Computed values

amorphous 3:1:2 indium-gallium-zinc oxide, Zn atom (bonded to 3 O; to 4 O without the defect; 2.37 Å from the defect) at an O vacancy (charge 0; the missing O was bonded to 1 In, 1 Ga and 2 Zn; nearest metals Ga at 1.8 Å, Zn at 1.9 Å, Zn at 2.4 Å, In at 2.5 Å and In at 3.4 Å) / r2SCAN meta-GGA (remark: not checked against measurements; a learned potential made the glass; with the core hole its sign may differ) / ΔE_B(Zn 1s, initial state) with respect to the pristine-film Zn average: 1.15 eV / initial-state zinc 1s core-electron binding energy minus that of the same atom without the defect: 0.66 eV
carbon [Fd-3m], C_i-H_i associate, charge +1, Cs symmetry, local vibrational mode: the 3rd highest of 6 found about its light atoms, a bend or wag of H across its bond to C / r2SCAN meta-GGA / harmonic wavenumber ν̃: 1832 cm-1 / vibrational frequency in the harmonic approximation with the defect's C labelled as ¹³C rather than ¹²C: 1807 cm-1 / harmonic wavenumber for ¹²C → ¹³C substitution at a site 1.30 Å from the C atom of the defect: 1813 cm-1
bare AlN(10-10), surface Al atom (bonded to 3 N, and to Br of the adsorbate; 0.1 Å above the adsorbate-free surface's top heavy atom) beside reacted HBr (split into Br (on Al) and H (on N)), coverage 1.08 per nm² / r²SCAN on r²SCAN+rVV10 geometries (remark: other products may be lower) / ground-state Bader charge of Al: 2.39 e / Bader atomic charge q(Al) in the core-hole final state, hole charge counted: 2.58 e
β-Si3N4(0001) (NH2: 6.0 nm⁻², NH: 6.0 nm⁻²), band of the antisymmetric Si-N stretch of NH bonded to two Si (one mode per cell) at the reacting site after the step N-H* + SiMe2(NMe2)2 → N-SiMe(NMe2)2* + CH4, in-plane cell area of 1.5 nm² / rev-vdW-DF2 (remark: the product may have lower forms) / bond length averaged over the stretching bonds: 1.742 Å